* TiBr4 adsorbed on Al-terminated Al3Ti(110) precovered with 17.1 Al per nm², 1.4 nm² cell: rev-vdW-DF2 shortest Br–Al bond length between adsorbate and surface 2.96 Å, longest intra-adsorbate Ti-Br bond length 2.40 Å